r²SCAN molecular dynamics predicts that one impact of a neutral 75 eV Ar atom on dimerized Si(100) (2×1) with a single Cl chemisorbed on every dimer atom (normally incident, offset 0.1 Å from the centre of the widest interatomic gap at the top, straight-line path 1.90 Å from one Si 1.2 Å below the top and 0.15 Å from a second Si 2.5 Å below the top, T_s = 0 K, depth positive into the host from its highest atom, negative above) (remark: one trajectory, not a mean) has a distance from the projectile to its nearest atom (at 0.7 fs) of 3.72 Å, a distance from the projectile to its nearest atom (at 4.1 fs) of 3.28 Å, a distance from the projectile to its nearest atom (at 7.5 fs) of 2.92 Å, a distance from the projectile to its nearest atom (at 10.9 fs) of 2.68 Å, a distance from the projectile to its nearest atom (at 14.4 fs) of 2.60 Å and a distance from the projectile to its nearest atom (at 17.8 fs) of 2.68 Å. r²SCAN predicts that In solute in MoP [P-6m2] (Δμ_i ≤ 0 and vacancy E_f ≥ 0 as the only bounds on the rich limits, no limits from other compounds) (remark: this method missed its lab check; this route is in doubt) has an equilibrium activation energy of diffusion by Mo vacancies, from its most stable site (Mo-rich) of 7.79 eV and an equilibrium activation energy of diffusion by Mo vacancies, from its most stable site (P-rich) of 4.42 eV.